| formula | symmetry | system | method | remark | result | experiment |
|---|---|---|---|---|---|---|
| ordered Mg₀.₂₅Cd₀.₂₅Zn₀.₅O | I4̄m2, No. 119 | (1 0 0) slab, slab thickness = 8.8 Å | HSEsol | doubtful: it includes the strain energy of another functional's geometry | surface formation energy 0.73 J/m² | - |
| KLiHgF6 | P312 | neutral K interstitial, 27-atom cell | r2SCAN meta-GGA | - | max. displacement of host atoms 0.367 angstrom | - |
| Ti₃Ir | Immm, No. 71 | neutral vacancy on the Ti sublattice (site 1 of 2), 36-atom simulation cell | r2SCAN+SOC | - | DOS within ~0.4 eV of E_F 0.999 states/eV per atom | - |
| CuAl₄ | R3̄m, No. 166 | (101̄1) slab, slab thickness = 4.9 Å | HISS | - | calculated E_g 0.00 eV | - |
| Ta₃In | P4/mmm, No. 123 | (1 1 0) slab, slab thickness = 12.1 Å | DFT (PBEsol) | - | surface formation energy 2.13 J/m² | - |
| BaMgGe | P213 | - | HSE06 hybrid DFT | - | harmonic mean of the directional hole effective masses 0.494 m0 | - |
| Ti₈Ta₂Rh | P1̄, No. 2 | - | r2SCAN meta-GGA | - | a-axis length 4.530 angstrom; lattice constant b 5.362 angstrom; c lattice constant 7.956 angstrom | - |
| ZnSiO₃ | Ibam, No. 72 | Be incorporated on the Si sublattice, site fraction 1/8 | DFT (PBEsol) | - | calculated largest energy gap near the Fermi level 3.022 eV; calculated gap between the highest occupied and lowest unoccupied levels 0.000 eV | - |
| ZrTi3Mn2 | P4/mmm | - | MVS | - | DOS within ~0.4 eV of E_F 1.141 states/eV per atom | - |
| Ta₅Nb₄Pd | P4/mmm, No. 123 | neutral vacancy on the Ta sublattice (next to 8 Nb and 6 Ta), 40-atom supercell, referenced to the pure elements | PET-MAD-S 1.6 (machine-learned potential) | - | ΔE_f 2.91 eV | - |
| Cu₂ZnSiSSe₃ | Cm, No. 8 | - | DFT-LDA | - | CBM effective mass 0.10 m0 | - |
| Al2In3NAs3Sb | Cm | - | PET-OMAD-S (machine-learned potential) | - | Hill-averaged shear modulus G_H 27.24 GPa; Hill-averaged Young's modulus 71.13 GPa; largest normal-mode wavenumber at the simulation cell's Brillouin-zone center 687.0 cm-1; alloy formation enthalpy from the Cm parent compounds Al₅NAs₃Sb and In₅NAs₃Sb -51.16 meV atom⁻¹; VRH Poisson's ratio 0.306; longitudinal sound velocity v_l (polycrystalline) 4.282 km s⁻¹ | - |
| Na₂PtS₂ | Cmc2₁, No. 36 | (1 0 0) slab, slab thickness = 3.6 Å | DFT (PBEsol) | - | electron affinity (EA) 2.88 eV | - |
| LaRuPd₂Al₄ | R3̄m, No. 166 | neutral Al antisite on the La site, 32-atom supercell, referenced to the pure elements | r2SCAN meta-GGA | - | ΔE_f 3.30 eV | - |
| MgCdZnSe₃ | P3m1, No. 156 | (112̄0) slab, slab thickness = 10.4 Å | HSE06 hybrid DFT | - | calculated minimum direct band gap 2.703 eV | - |
| RhAl₂ | Fm3̄m, No. 225 | - | MACE-MPA-0 (machine-learned potential) | - | bulk modulus B 118 GPa | - |
| V2MoMn | Fm-3m | Ti substituting for V, 6.25% Ti | r2SCAN-L | - | DOS within ~0.4 eV of E_F 0.692 states/eV per atom | - |
| LaPd4P2 | P42/mnm | neutral P-on-Pd antisite, 28-atom cell | r2SCAN meta-GGA | - | DOS within ~0.4 eV of E_F 0.476 states/eV per atom | - |
| ordered PtSe₁.₆Te₀.₄ | P3m1, No. 156 | P incorporated on the Se sublattice (site 2 of 8), site fraction 1/32 | r2SCAN+D3(BJ) | - | a-axis length 3.799 angstrom; c lattice constant 25.61 angstrom; average nearest-neighbor distance at the 3-coordinate dopant site 2.420 angstrom; change in average atomic volume -0.243 % | - |
| Hf₂ZrTi₃Sn₃ | Amm2, No. 38 | - | BLYP | doubtful: it includes the strain energy of another functional's geometry | alloy formation enthalpy from the P6̄2m parent compounds ZrTiSn and HfTiSn 0.126 meV atom⁻¹ | - |
| AgTl₂I₃ | R3̄, No. 148 | Te incorporated on the I sublattice (1-fold site), site fraction 1/18 | DFT (PBEsol) | - | calculated largest energy gap near the Fermi level 1.672 eV; calculated gap between the highest occupied and lowest unoccupied levels 0.000 eV | - |
| hexagonal GeSb4Te7 | P-3m1 | - | HSE06 hybrid DFT | - | calculated largest energy gap near the Fermi level 0.542 eV; calculated gap between the highest occupied and lowest unoccupied levels 0.542 eV | GeSb4Te7 (amorphous): optical gap 0.5 eV (film, optical transmission) |
| Ru₂CoCu₄Al | R3m, No. 160 | Mn incorporated on the Ru sublattice (next to 3 Al, 1 Co, 7 Cu and 3 Ru), site fraction 1/8 | MACE-MPA-0 (machine-learned potential) | - | substitution energy E_sub -0.19 eV | - |
| PoI₄ | P1̄, No. 2 | S incorporated on the I sublattice (2-fold site), site fraction 1/24 | rVV10 | - | total spin moment m_s of the cell 0.999 Bohr magnetons; max. atomic spin moment m_s 0.370 Bohr magnetons | - |